{"compound": "Hg3PCl3", "space_group": "P-3m1", "method": "r2SCAN+rVV10", "crystal density [g/cm³]": 6.69, "formation energy ΔE_cp relative to the most competing phases [meV/atom]": 37, "cohesive energy of the solid [eV per atom]": 2.01}
{"compound": "ZnC2H5Cl", "space_group": "Pmn2_1, #31", "method": "the Bethe-Salpeter equation (on r2SCAN's bands)", "Bethe-Salpeter binding energy E_b of the first singlet exciton [eV]": 0.792, "E(first bright exciton) − E(S_1) [meV]": 0.000, "splitting between the lowest singlet and the first non-dark singlet [meV]": 0.000, "total oscillator strength per unit volume of the lowest-energy bright exciton [per nm³]": 1.45, "oscillator strength of the first bright exciton along its strongest polarization direction [per nm³]": 4.4, "singlet–triplet exchange splitting of the lowest exciton [meV]": 890.1}
{"compound": "Be2CoPt", "space_group": "Fm-3m, #225", "method": "phonons alone in PBEsol, at 300 K, with spin-orbit coupling", "resistivity due to phonon scattering at 300 K, calculated with spin-orbit interaction [uOhm cm]": 3.27, "conduction-electron mean free path at 300 K with spin-orbit effects included [nm]": 29.1}
{"compound": "BaPdSi3", "space_group": "I4mm, #107", "method": "DFT-r2SCAN", "magnetic moment per atom [Bohr magnetons per atom]": 0.00}
{"compound": "Ir3Li2ReRu2", "space_group": "P-6m2, #187", "method": "DFT-r2SCAN", "calculated bandgap energy [eV]": 0.00}
{"compound": "KMoO6Sb", "space_group": "Ima2, #46", "method": "DFT-r2SCAN", "magnetic moment per atom [Bohr magnetons per atom]": 0.00}
{"compound": "AgAl4", "space_group": "P6_3/mmc, #194", "system": "wavelength: 633, thickness: 10", "method": "r2SCAN+rVV10, from the optical spectrum", "conduction-electron plasma energy [eV]": 7.88}
{"compound": "Al2Ge2Mg", "space_group": "P-3m1, #164", "method": "DFT-r2SCAN", "crystal density [g/cm³]": 3.78, "cohesive energy of the solid [eV per atom]": 3.46, "N(E_F) [per eV per atom]": 0.091}
{"compound": "CuMgP5Sn3", "space_group": "C2, #5", "method": "r2SCAN+rVV10", "max(⟨m_e*⟩, ⟨m_h*⟩) [m₀]": 0.42}
{"compound": "scheelite-type YAsO4", "space_group": "I41/a", "method": "DFT-HSE06", "calculated direct band gap [eV]": 6.14}
{"compound": "GaRu2Zr", "space_group": "Fm-3m, #225", "method": "DFT-PBEsol", "logarithmically averaged phonon energy ħω_log [meV]": 17.8, "clean-limit London penetration depth [nm]": 50, "superconducting coherence length in the clean limit [nm]": 582, "λ × mean-squared phonon energy [meV²]": 168}
{"compound": "HInS2", "space_group": "R3m, #160", "method": "DFT-r2SCAN", "magnetic moment per atom [Bohr magnetons per atom]": 0.00}